Within DFT-r2SCAN, hexagonal PdScGe (P-62m, #189) is found to have an imaginary part of the dielectric constant due to interband transitions at 0.5 eV of 39, an imaginary part of the dielectric constant due to interband transitions at 0.75 eV of 23, an imaginary part of the dielectric constant due to interband transitions at 1 eV of 16, an imaginary part of the dielectric constant due to interband transitions at 1.25 eV of 15, an imaginary part of the dielectric constant due to interband transitions at 1.5 eV of 15 and an imaginary part of the dielectric constant due to interband transitions at 2 eV of 17.
C14H20N2O2 (P21/c) was studied in r2SCAN+rVV10, where its effective mass of electrons normal to the (100) plane equals 3.2 mₑ, its m<sub>e</sub>* along c equals 21 mₑ and its m<sub>e</sub>*[010] equals 29 mₑ.
MnCo2Ga3 (P4/mmm) was studied in DFT-r2SCAN, where its compression modulus equals 129 GPa.
Within r2SCAN+rVV10, monoclinic Y<sub>2</sub>I<sub>3</sub> (C2/m, #12) is found to have an energy above hull (E<sub>hull</sub>) of 27 meV per atom, a cohesive energy of the solid of 3.93 eV atom⁻¹, a ρ of 4.79 g/cc and an E<sub>form</sub> (SOC) of -1.301 eV atom⁻¹.
Within DFT-r2SCAN, tetragonal AuZr (P4/mmm, #123) is found to have an imaginary part of the dielectric constant due to interband transitions at 0.5 eV of 45, an imaginary part of the dielectric constant due to interband transitions at 0.75 eV of 39, an imaginary part of the dielectric constant due to interband transitions at 1 eV of 28, an imaginary part of the dielectric constant due to interband transitions at 1.25 eV of 22, an imaginary part of the dielectric constant due to interband transitions at 1.5 eV of 13 and an imaginary part of the dielectric constant due to interband transitions at 2 eV of 9.0.
orthorhombic YGe<sub>2</sub> (Cmmm, #65) was studied in DFT-r2SCAN, where its ω<sub>p</sub> equals 4.82 eV, its v<sub>F</sub>,rms equals 7.01 ×10⁵ m/s, its electrical resistivity times electron MFP equals 16.4 ×10⁻¹⁶ Ω m², its smallest principal plasma frequency equals 2.57 eV, its max. plasma freq. equals 5.65 eV and its electrical resistivity times electron mean free path (ρ·λ) for transport along the best axis equals 12.3 ×10⁻¹⁶ Ω m².
Within DFT-r2SCAN, hexagonal Mn<sub>2</sub>Zr (P6<sub>3</sub>/mmc, #194) is found to have a Zr 4d PDOS at E<sub>F</sub> (states/eV/Zr atom) of 0.48 and a Mn 3d PDOS at E<sub>F</sub> (states/eV/Mn atom) of 0.31.
Within r2SCAN+rVV10, Fr3Ge2Cl7 (I4/mmm) is found to have an electron effective mass m<sub>n</sub>* (density of states) of 0.96 mₑ, a CB effective density of states at 300 K of 2.4e+19 cm^-3, an energy difference between the first and second conduction bands of 0.00 eV, a hole effective mass of 0.20 mₑ, a hole density-of-states effective mass of 0.54 mₑ and an effective density of states at the valence band edge at 300 K of 1e+19 cm^-3.